| crystal | symmetry | case | theory | remark | result |
|---|---|---|---|---|---|
| 4H-SiC | - | pair made of Mg at the Si position and Be at the Si position ($\mathrm{Mg_{Si}}$–$\mathrm{Be_{Si}}$), on the hexagonal site of Si and the hexagonal site of Si, net spin 1 μB at charge -1 and 0 μB at charge -2, in a metastable form at charge -2 | HISS | the spin is unsure; this method missed its lab check | charge-state transition level (-1/-2) referenced to the VBM 1.39 eV; charge-state transition level (-1/-2) under the CBM 2.29 eV |
| hexagonal GaN | - | pair made of a Ga vacancy and F at the N position ($\mathrm{V_{Ga}}$–$\mathrm{F_{N}}$), in its lowest form at each charge | DD-r2SCAN | not checked against measurements | charge-state transition level (0/-1) referenced to the VBM 1.85 eV; dε(0/-1)/dP, referenced to the VBM -1 meV/GPa; pressure derivative of the (0/-1) level depth below the conduction-band minimum 38 meV/GPa |
| an extra Ge atom in amorphous AlN | - | mean over cells' lowest sites | PBEsol on r2SCAN geometries | not checked against measurements; a learned potential made the glass | charge-state transition level (+2/0) referenced to the VBM 1.12 eV |
| ferroelectric LiTaO$_3$ | R3c | Ce at the Ta position ($\mathrm{Ce_{Ta}}$) | G0W0 from r2SCAN + r2SCAN relaxation energies | less sure for a partly filled d or f shell; the host's gap is unsure; not converged with the cell's size; not checked against measurements | charge-state transition level (+3/+1) referenced to the VBM 0.93 eV; charge-state transition level (-1/-2) referenced to the VBM 4.43 eV |
| zinc-blende SiGe | - | pair made of a Si vacancy and Sn at the Ge position ($\mathrm{V_{Si}}$–$\mathrm{Sn_{Ge}}$), an ordered alloy, in its lowest form at each charge | DD-r2SCAN | not checked against measurements | charge-state transition level (-1/-2) referenced to the VBM 0.65 eV; dε(-1/-2)/dP, referenced to the VBM -4 meV/GPa; pressure derivative of the (-1/-2) level depth below the conduction-band minimum -12 meV/GPa |
| zinc-blende ZnSe | - | pair made of a Se vacancy and In at the Zn position ($\mathrm{V_{Se}}$–$\mathrm{In_{Zn}}$), in its lowest form at each charge | DD-r2SCAN | the pair may not be bound; not checked against measurements | charge-state transition level (+3/+1) referenced to the VBM 0.45 eV; dε(+3/+1)/dP, referenced to the VBM -107 meV/GPa; pressure derivative of the (+3/+1) level depth below the conduction-band minimum 177 meV/GPa |
| cubic La2O3 | Ia-3 | N on O's site | HSE | r2SCAN misplaces the host's 4f levels; an unsure finite-size correction; the carriers may be the host's own; a charge may not be stable; the host's gap may be too narrow; not checked against measurements | charge-state transition level (+5/+4) referenced to the VBM 0.40 eV; charge-state transition level (+5/+4) under the CBM 4.54 eV |
| MgZn$_3$Se$_4$ | P$\bar{4}$3m | P at an interstitial site ($\mathrm{P_{i}}$), an ordered alloy | r2SCAN with HSE06 band edges | a lower state may be missing; the guest may have taken a host atom's site; a charge may not be stable; an unsure finite-size correction; the host's gap may be too narrow | charge-state transition level (+3/+1) referenced to the VBM 0.25 eV; charge-state transition level (+3/+1) under the CBM 2.39 eV |
| α-Al$_2$O$_3$ | R$\bar{3}$c | oxygen divacancy ($\mathrm{V_{O}}$–$\mathrm{V_{O}}$), net spin 1 μB at charge +1 and 0 μB at charge 0 | r²SCAN | this method missed its lab check | charge-state transition level (+1/0) referenced to the VBM 3.57 eV; charge-state transition level (+1/0) under the CBM 3.58 eV |
| zinc-blende CdTe | F$\bar{4}$3m | Er at the Cd position ($\mathrm{Er_{Cd}}$) | r2SCAN+rVV10 with HSE06 band edges + a hydrogenic model with r2SCAN's band mass | spin-orbit coupling matters here, and is left out; this method missed its lab check; 4f levels left out | charge-state transition level (+1/0) referenced to the VBM 1.56 eV; charge-state transition level (+1/0) under the CBM 0.01 eV |
| Si2CN4 | Aea2 | Pt on Si's site | r2SCAN with HSE06 band edges | spin-orbit coupling matters here, and is left out; less sure for a partly filled d or f shell; an unsure finite-size correction; the carriers may be the host's own; a charge may not be stable; the host's gap may be too narrow | charge-state transition level (-2/-3) referenced to the VBM 4.59 eV; charge-state transition level (-2/-3) under the CBM 1.19 eV; charge-state transition level (-3/-4) referenced to the VBM 5.39 eV; charge-state transition level (-3/-4) under the CBM 0.38 eV |
| B-Nb2O5 | C2/c | Ba on Nb's site | HSE | the host's gap is unsure | charge-state transition level (+3/+1) referenced to the VBM 1.27 eV; charge-state transition level (+3/+1) under the CBM 2.81 eV; charge-state transition level (+1/0) referenced to the VBM 1.46 eV; charge-state transition level (+1/0) under the CBM 2.62 eV; charge-state transition level (0/-1) referenced to the VBM 1.78 eV; charge-state transition level (0/-1) under the CBM 2.30 eV |
| sphalerite ZnTe | - | Ge at the Zn position ($\mathrm{Ge_{Zn}}$), in its lowest form at each charge | DD-r2SCAN | not checked against measurements | charge-state transition level (+2/+1) referenced to the VBM 0.56 eV; dε(+2/+1)/dP, referenced to the VBM -3 meV/GPa; pressure derivative of the (+2/+1) level depth below the conduction-band minimum 108 meV/GPa |
| manganese interstitial in hydrogenated SiCN glass, 39 at.% hydrogen | - | mean over cells' lowest sites | DD-PBE0 on r2SCAN geometries | not checked against measurements; the glass is a bond-switching model; charge or spin leaves the guest in some cells; an electronic state is unsure; inside a band | charge-state transition level (+3/+2) referenced to the VBM -0.32 eV |
| rutile TiO2 | P42/mnm | Ni on Ti's site, net spin 2 μB at charge +2 and 1 μB at charge +1 | DD-r2SCAN | the same atoms are lower as another defect; the spin is unsure; one charge is never the lowest (negative U); depends on the cell's size; the host itself traps this carrier about as well | charge-state transition level (+2/+1) referenced to the VBM 0.46 eV; charge-state transition level (+2/+1) under the CBM 3.01 eV |
| CH-substituted 1T-ZrSe$_2$ single layer, CH on the Se sublattice, free-standing | - | - | rev-vdW-DF2 | depends on the cell's size; one charge is never the lowest in HSE06 (negative U); such values missed their lab check | charge-state transition level (+1/0) referenced to the VBM -0.52 eV; charge-state transition level (+1/0) under the CBM 0.98 eV; (+1/0) charge transition level relative to the vacuum level -6.28 eV |